First-principles data

Task: estimate the PBEsol at r²SCAN's lattice result for the C_N-S_N complex in wurtzite aluminium nitride in No. 186 (q = 0, point group Cs).
Answer: average C–Al bond length over 4 bonds to the defect C 1.897 Å